First-principles data

ordered CuCNSe0.5S0.5 (space group Cm, monoclinic) was studied in PBEsol, where its energy of mixing from CuCNS and CuCNSe in the P63mc structure equals 1.605 meV/atom and its hole mass (harmonic mean over directions) equals 0.613 m_e.

ordered CuCNSe0.75S0.25 (space group Cm, monoclinic) was studied in PBEsol, where its energy of mixing from CuCNS and CuCNSe in the P63mc structure equals 2.640 meV/atom and its hole mass (harmonic mean over directions) equals 0.554 m_e.